{"formula": "ScAl3C3", "sg": "P63/mmc", "case": "+1.5% biaxial strain in the (0001) plane", "xc": "r2SCAN", "lattice strain Δd/d0 of the (0001) planes [%]": -0.609}
{"formula": "Gd2SeP", "sg": "R-3m, rhombohedral", "case": "ε_biax = +1% in the (0001) plane", "xc": "PBEsol", "lattice strain Δd/d0 of the (0001) planes [%]": -0.892}